DFT results

Q: What does HSE06 give for Ti(SeO3)2 (space group #205)?
A: The computed band-gap energy is 4.28 eV.

Task: estimate the r2SCAN+rVV10 result for NbOF3 (space group #8).
Answer: computed band-gap energy 4.05 eV

Q: What does r²SCAN give for cubic perovskite CsCaCl3?
A: The computed band-gap energy is 6.14 eV.

Task: estimate the PBE result for CuPtTe3 (space group #160).
Answer: computed band-gap energy 0.00 eV

Q: What does HSE06 give for Al(CN2)F (space group #47)?
A: The computed band-gap energy is 3.31 eV.

Q: What does evGW0 give for AgBSe2 (space group #122)?
A: The computed band-gap energy is 2.80 eV.

Task: estimate the HSE06 result for KSiBO4 (space group #33).
Answer: computed band-gap energy 6.96 eV

Q: What does HSE06 give for KNa(CN)2 (space group #166)?
A: The computed band-gap energy is 6.89 eV.

Q: What does r²SCAN give for KCuS (space group Pnma)?
A: The computed band-gap energy is 1.95 eV.

Task: estimate the HSE06 result for Na3WO3N (space group #31).
Answer: computed band-gap energy 4.72 eV

Q: What does HSE06 give for KAuS2 (space group #12)?
A: The computed band-gap energy is 1.51 eV.

Q: What does r²SCAN give for K2LiAsF6 (space group #225)?
A: The computed band-gap energy is 5.00 eV.